According to DFT-LDA, CaCu₂S₄Si [I4̄2m] has a minimum optical phonon frequency ω_min at the Γ point (imaginary modes negative) of 53.57 cm⁻¹.

According to OFR2, ZrTiGe [I4/mmm] has a density of electronic states g(E) within roughly 0.4 eV on either side of the Fermi level of 0.982 states/eV per atom.

According to G0W0+BSE, Cs2H2FI3 [Fmm2] has a binding energy E_b of the lowest-energy direct exciton of 0.699 eV, a lowest dipole-allowed exciton energy of 5.096 eV and a BSE refractive index at 589 nm of 1.751.

According to r²SCAN+D4, ordered Al₀.₈Ga₀.₂N [Immm] (-1.2% (001) biaxial strain) has an average volume per atom of 8.2 A^3/atom.

At the r2SCAN meta-GGA level, CHfInSc₂ [P4/mmm] (+0.5% [110] uniaxial strain) shows a strain averaged over the two transverse directions of -0.088 %.

At the GGA-PBEsol level, BaF₅Sc [P4/mmm] shows a VRH shear modulus G of 41.74 GPa, an E_Hill of 110.4 GPa, a C11 of 196.9 GPa, a C12 of 102.5 GPa and a C13 of 49.76 GPa.

At the DFT-LDA level, AlSnO3 [P-31m] shows an average volume per atom of 13.3 A^3/atom.

According to r2SCAN meta-GGA, IrSrZn₂ [R3m] (-1.5% (0001) biaxial strain) has an ε_⊥ (normal to the (0001) plane) of 0.742 %.

According to HSE06 hybrid DFT, InPd₂Pt [P4/mmm] has a calculated bandgap of 0.00 eV.

According to EAM (force field), Ni2CuAl [P4/mmm] (remark: doubtful: it relaxed to a cell whose proportions differ from the given one's by over 8%) has an average volume per atom of 12.5 A^3/atom.

According to DFT-LDA, CaCl₆CsLa [P312] (remark: doubtful: it relaxed to a cell whose proportions differ from the given one's by over 8%) has an elastic-constant Debye temperature T_D of 132.6 K.

At the r2SCAN meta-GGA level, Mo3WN8 [P-6m2] (remark: doubtful: two programs disagree under PBEsol) shows an enthalpy of formation of -0.39 eV per atom.

According to r2SCAN meta-GGA, AgBC₄N₄ [P4̄3m] (-2% [001] uniaxial strain) has an average volume per atom of 18.9 A^3/atom.

According to HSE06+D3(BJ), CoS₆V₂ [C2/m] (fixed MnV₂S₆ cell) has a calculated bandgap of 0.00 eV.

According to DFT-LDA, BMgN₂Na [I4̄m2] (-0.75% [001] uniaxial strain) has an average electronic part of the relative permittivity of 3.083, a n_avg (long-wavelength limit, mean over directions) of 1.756 and an extraordinary minus ordinary refractive index of 0.232.

According to r²SCAN+rVV10, AgCoLaSi₂ [F222] has a calculated bandgap of 0.00 eV.